First-principles data

| compound | system | method | remark | thermochemical threshold energy at 0 K [eV] |
|---|---|---|---|---|
| the gas-phase dissociative electron attachment e⁻ + SnOBr2 → SnOBr⁻ + Br | - | CCSD(T)//ωB97X-D3(BJ) | not checked against measurements | -1.01 |
| gas-phase dissociative ionization e⁻ + Hacac → CH3C(CH)OH + CH3CO⁺ + 2 e⁻ | parent molecule: acetylacetone (enol) | PBE0-D3(BJ)//ωB97X-D3(BJ) | - | 11.80 |
| the gas-phase dissociative ionization e⁻ + B(NHMe)3 → B(NHMe)2 + NHMe⁺ (rearranged) + 2 e⁻ | - | ωB97M-V//ωB97X-D3(BJ) | not checked against measurements | 11.08 |
| gas-phase dissociative electron attachment e⁻ + MoOCl(OtBu) → MoOCl⁻ + OtBu | - | r²SCAN-D4//ωB97X-D3(BJ) | not checked against measurements; a ground state's spin is unsure | 2.91 |
| gas-phase dissociative electron attachment e⁻ + Zr(OtBu)2 → Zr(OtBu) + OtBu⁻ | - | PBE0-D3(BJ)//ωB97X-D3(BJ) | not checked against measurements | 3.37 |
| the gas-phase dissociative ionization e⁻ + Si(nBu)F3 → Si(nBu)F2⁺ + F + 2 e⁻ | - | r²SCAN-D4//ωB97X-D3(BJ) | not checked against measurements | 13.89 |
| gas-phase dissociative ionization e⁻ + SH(OiPr) → SH + OiPr⁺ (rearranged) + 2 e⁻ | - | CCSD(T)//ωB97X-D3(BJ) | not checked against measurements | 8.28 |
| the gas-phase dissociative ionization e⁻ + InBr3(C2H4) → InBr3 + C2H4⁺ + 2 e⁻ | - | ωB97M-V//ωB97X-D3(BJ) | not checked against measurements | 10.76 |
| formation of the SiCl2⁺/F⁻ ion pair in electron collisions with free SiFCl2 molecules | - | ωB97M-V//ωB97X-D3(BJ) | not checked against measurements | 10.76 |
| the gas-phase dissociative electron attachment e⁻ + IrH2Cl2 → IrH2Cl + Cl⁻ | - | PBE0-D3(BJ)//ωB97X-D3(BJ) | not checked against measurements | 0.00 |
| the gas-phase dissociative electron attachment e⁻ + La(iPrCp)3 → La(iPrCp)2 + iPrCp⁻ | - | PBE0-D3(BJ)//ωB97X-D3(BJ) | not checked against measurements | 2.48 |
| gas-phase dissociative electron attachment e⁻ + AlH(NMe2) → AlH⁻ + NMe2 | - | CCSD(T)//ωB97X-D3(BJ) | not checked against measurements | 2.31 |
| gas-phase ion-pair formation e⁻ + RuCp(SiH3)(CO)2 → Ru(SiH3)(CO)2⁺ (rearranged) + Cp⁻ + e⁻ | - | ωB97M-V//ωB97X-D3(BJ) | not checked against measurements | 9.79 |
| AlH⁺ + O + 2e⁻ channel in electron ionization of gaseous Al(O)H | - | r²SCAN-D4//ωB97X-D3(BJ) | not checked against measurements | 13.43 |
| the gas-phase ion-pair formation e⁻ + MoO2Cl2 → MoO2Cl⁺ + Cl⁻ + e⁻ | - | CCSD(T)//ωB97X-D3(BJ) | not checked against measurements; some of this molecule's thresholds have a large triples correction | 9.96 |
| the gas-phase dissociative electron attachment e⁻ + Si(NsBu2) → Si + NsBu2⁻ | - | PBE0-D3(BJ)//ωB97X-D3(BJ) | not checked against measurements | 3.04 |